O vacancy with added F near the interface of Al2O3 on InP(001) terminated by In, 0.1 Å into the amorphous Al2O3 from interface 1, the upper cation-terminated (001) face of InP against Al2O3 by r2SCAN (remark: one site in one model; includes a wider rearrangement of the stack; a lower structure may be missing; not checked against measurements) → energy released on binding a free F atom when EF lies at the top of the InP valence band 6.90 eV
V_O with added F near the a-HfO2/a-SiO2 interface (model 2), 1.0 Å from interface 1 on the amorphous HfO2 side by HSE06 (remark: one site in one model; a lower structure may be missing; not checked against measurements) → dissociation energy for release of a free F atom, EF = E_VBM of a-HfO2 3.14 eV, energy required to remove the F atom to a free atom, with the Fermi level at midgap of amorphous HfO2 5.92 eV
near-interface V_O–F defect in the o-Hf0.5Zr0.5O2(100)/a-SiO2 stack, offset 1.8 Å from interface no. 2 toward the interior of the orthorhombic Hf0.5Zr0.5O2 by HISS (remark: one site in one model; not checked against measurements) → fluorine binding energy (positive when bound, relative to the free atom) for a charge-conserving reaction at q = +1 6.95 eV, binding energy (positive if bound) relative to a free F atom (Fermi level at the VBM of orthorhombic Hf0.5Zr0.5O2) 2.54 eV, binding energy (positive if bound) relative to a free F atom (Fermi level at mid-gap of orthorhombic Hf0.5Zr0.5O2) 5.76 eV, binding energy (positive if bound) relative to a free F atom (Fermi level at the CBM of orthorhombic Hf0.5Zr0.5O2) 3.83 eV
a Si dangling bond (backed by two Si and one O) with added F near the interface of HfSiO4 on Si(001), 0.6 Å into the Si from interface 2, the lower (001) face of Si against HfSiO4 by HSE06 (remark: one site in one model; the site was built around H, so may be tight; a lower structure may be missing; not checked against measurements) → fluorine binding energy (positive when bound, relative to the free atom) for a charge-conserving reaction at q = 0 5.96 eV, binding energy Eb with respect to a free F atom (EF at the Si VBM, Eb > 0 if bound) 5.59 eV, binding energy relative to an isolated F atom with the Fermi level at Si midgap (positive = bound) 5.96 eV, energy required to remove F as a free atom with EF at the bottom of the Si conduction band 5.96 eV
(V_O + F) complex near the interface of a Hf0.5Zr0.5O2/SiO2 stack on a Si(001) substrate, interface 2, first SiO2/Hf0.5Zr0.5O2 contact, 0.1 Å inside a-Hf0.5Zr0.5O2 by HSE06 (remark: one site in one model; the defect moves or rebonds away from this site; includes a wider rearrangement of the stack; a lower state of another sort isn't counted; a lower structure may be missing; not checked against measurements) → binding energy Eb with respect to a free F atom (EF at the Si VBM, Eb > 0 if bound) 4.79 eV, binding energy relative to an isolated F atom with the Fermi level at Si midgap (positive = bound) 5.35 eV
regular Si-Si bond with added F near the interface of SiO2 on Si0.5Ge0.5(001) strained to Si, 1.6 Å from interface 1 on the Si0.5Ge0.5 side by r2SCAN (remark: one site in one model; the passivant doesn't stay bonded at the defect; its depth differs with its charge; not checked against measurements) → fluorine binding energy (positive when bound, relative to the free atom) for a charge-conserving reaction at q = 0 3.76 eV
an O vacancy with added F near the interface of amorphous La2O3 on amorphous SiO2, 2.4 Å into the amorphous La2O3 from interface 1 by HSE06 (remark: one site in one model; a lower structure may be missing; not checked against measurements) → dissociation energy for release of a free F atom, EF = E_VBM of a-La2O3 3.69 eV, energy required to remove the F atom to a free atom, with the Fermi level at midgap of amorphous La2O3 6.06 eV
Si dangling bond (backed by three N) after F addition, near the interface of Si3N4 on the polar faces of GaN, 1.0 Å inside the a-Si3N4 layer, measured from interface 2 with the N-face (000-1) of GaN by HISS (remark: one site in one model; the site was built around H, so may be tight; a lower structure may be missing; not checked against measurements) → fluorine binding energy (positive when bound, relative to the free atom) for a charge-conserving reaction at q = 0 6.79 eV, energy released on binding a free F atom when EF lies at the top of the GaN valence band 4.86 eV, F binding energy Eb (free-atom reference, positive if bound, EF at GaN midgap) 5.45 eV, F binding energy Eb (free-atom reference, positive if bound, EF at the GaN CBM) 6.52 eV